gas-phase reaction SiF4(OMe2) → SiF4 + Me2O by PBE0-D3(BJ) (remark: a ligand is only loosely held) -> Si-L bond length in the reactant (L = leaving ligand, bound through O) 2.695 Å, total Wiberg-Mayer bond order to the leaving ligand 0.08, atoms-in-molecules (AIM) charge on the leaving ligand in the reactant 0.02 e, electronic bond dissociation energy without fragment relaxation 31 kJ/mol
the gas-phase reaction Si(OMe)3(OSiMe3) → Si(OMe)3 + OSiMe3 by PBE0-D3(BJ) -> Si-L bond length in the reactant (L = leaving ligand, bound through O) 1.612 Å, total Wiberg-Mayer bond order to the leaving ligand 0.79, inverse compliance constant of the breaking bond 525 N/m, atoms-in-molecules (AIM) charge on the leaving ligand in the reactant -0.81 e, electronic bond dissociation energy without fragment relaxation 592 kJ/mol
gas-phase reaction Si(OiPr)4 → Si(OiPr)3 + OiPr by PBE0-D3(BJ) -> Si-L bond length in the reactant (L = leaving ligand, bound through O) 1.626 Å, total Wiberg-Mayer bond order to the leaving ligand 0.77, inverse compliance constant of the breaking bond 497 N/m, atoms-in-molecules (AIM) charge on the leaving ligand in the reactant -0.82 e, electronic bond dissociation energy without fragment relaxation 525 kJ/mol
the gas-phase reaction SiCl2(OiPr)2 → SiCl2(OiPr) + OiPr by PBE0-D3(BJ) -> Si-L bond length in the reactant (L = leaving ligand, bound through O) 1.604 Å, total Wiberg-Mayer bond order to the leaving ligand 0.82, inverse compliance constant of the breaking bond 542 N/m, atoms-in-molecules (AIM) charge on the leaving ligand in the reactant -0.79 e, electronic bond dissociation energy without fragment relaxation 501 kJ/mol
gas-phase reaction SiF3(OSiH3) → SiF3 + OSiH3 by PBE0-D3(BJ) -> Si-L bond length in the reactant (L = leaving ligand, bound through O) 1.584 Å, total Wiberg-Mayer bond order to the leaving ligand 0.83, inverse compliance constant of the breaking bond 582 N/m, atoms-in-molecules (AIM) charge on the leaving ligand in the reactant -0.80 e, electronic bond dissociation energy without fragment relaxation 588 kJ/mol